Calculated properties

With harmonic transition-state theory on r2SCAN+rVV10//rev-vdW-DF2, we obtain for the reaction Ru(hfac)2(CO)2* → Ru(hfac)2(CO)* + CO* on Ru(0001) precovered with 5.0 O per nm² (1.59 nm² cell, hfac: hexafluoroacetylacetonate) (remark: the same calculation in rev-vdW-DF2 missed its lab check on clean surfaces' barriers; may be too fast, as any rise to the separated fragments isn't counted) a lg(k_fwd/s⁻¹) at 200 °C of 11.6, a lg(k_fwd/s⁻¹) at 300 °C of 11.9 and a lg(k_fwd/s⁻¹) at 400 °C of 12.0. Calculations on dissociation of adsorbed BH2OC(CH3)(CHC(CH3)(O)) into acac* and BH2* on Rh(211) (acac: acetylacetonate) with harmonic transition-state theory on optB88-vdW//rev-vdW-DF2 (remark: the same calculation in rev-vdW-DF2 missed its lab check on barriers; a lower, chelated state may have been missed) yield a lg(k_fwd/s⁻¹) at 200 °C of 3.6, a lg(k_fwd/s⁻¹) at 300 °C of 5.3 and a lg(k_fwd/s⁻¹) at 400 °C of 6.5.